Calculated properties

## tetragonal CdHgMgSe4Zn (space group I-4, No. 82)
r²SCAN results
density: 5.582 g/cm³
mean distance to the nearest neighbour: 2.529 Å
lattice constant a: 5.982 Å
lattice constant c: 11.95 Å
mean distance from Mg to its 4 nearest neighbours: 2.583 Å
mean distance from Zn to its 4 nearest neighbours: 2.466 Å

## monoclinic Cd2PbRb2Te4 (space group C2/m, No. 12)
HSE06 results
density: 5.443 g/cm³
mean distance to the nearest neighbour: 3.078 Å
lattice constant a: 17.45 Å
lattice constant b: 4.676 Å
lattice constant c: 8.818 Å
β of the conventional cell: 109.2 °

## trigonal GeHInSr (space group P3m1, No. 156)
HSE06 results
density: 5.213 g/cm³
mean distance to the nearest neighbour: 2.284 Å
lattice constant a: 4.439 Å
lattice constant c: 5.154 Å
mean distance from the Ge site to its 3 nearest neighbours: 2.657 Å

## BiSb3S6 (space group Pm)
rVV10 results
density: 4.904 g/cm³
mean distance to the nearest neighbour: 2.659 Å
lattice constant a: 7.075 Å
lattice constant b: 3.982 Å
lattice constant c: 9.516 Å
β of the conventional cell: 104.5 °

## tetragonal Cd3HgTi4 (space group I4/mmm, No. 139)
r²SCAN results
density: 8.139 g/cm³
mean distance to the nearest neighbour: 2.915 Å
lattice constant a: 5.830 Å
lattice constant c: 8.756 Å
mean distance from the Cd site to its 12 nearest neighbours: 2.976 Å

## CsI3 (space group R-3m)
r²SCAN results
density: 4.375 g/cm³
mean distance to the nearest neighbour: 3.197 Å
lattice constant a: 6.983 Å
lattice constant c: 13.85 Å
mean distance from the I site to its first shell of neighbours: 2.932 Å
lab value: CsI3 (Pnma): density 4.47 g/cm³

## cubic BaNNd3 (space group Pm-3m, No. 221)
PBEsol results
density: 7.601 g/cm³
mean distance to the nearest neighbour: 2.726 Å
lattice constant a: 5.034 Å
mean distance from the Ba site to its 12 nearest neighbours: 3.560 Å

## orthorhombic NbNi (space group Cmcm, No. 63)
PBEsol results
density: 8.999 g/cm³
mean distance to the nearest neighbour: 2.560 Å
lattice constant a: 2.727 Å
lattice constant b: 9.954 Å
lattice constant c: 4.122 Å
mean distance from the Ni site to its 11 nearest neighbours: 2.624 Å

## orthorhombic Al2As2Ga2PSb (space group Fmm2, No. 42)
r²SCAN results
density: 4.361 g/cm³
mean distance to the nearest neighbour: 2.433 Å
lattice constant a: 8.127 Å
lattice constant b: 8.129 Å
lattice constant c: 11.44 Å
mean distance from As to its 4 nearest neighbours: 2.474 Å

## orthorhombic Al3La (space group Pmmn, No. 59)
r²SCAN results
density: 4.111 g/cm³
mean distance to the nearest neighbour: 2.870 Å
lattice constant a: 4.557 Å
lattice constant b: 6.267 Å
lattice constant c: 6.219 Å
shortest distance from Al to another atom: 2.734 Å
lab value: Al3La (P63/mmc): density 4.12 g/cm³ (X-ray density)

## tetragonal HfHg2Zr3 (space group P4mm, No. 99)
r²SCAN results
density: 10.65 g/cm³
mean distance to the nearest neighbour: 3.054 Å
lattice constant a: 3.378 Å
lattice constant c: 11.66 Å
mean distance from the Hg site to its 8 nearest neighbours: 3.058 Å

## Lu2Se3 (space group C2/c)
r²SCAN results
density: 7.235 g/cm³
mean distance to the nearest neighbour: 2.768 Å
lattice constant a: 7.005 Å
lattice constant b: 11.88 Å
lattice constant c: 6.882 Å
β of the conventional cell: 109.8 °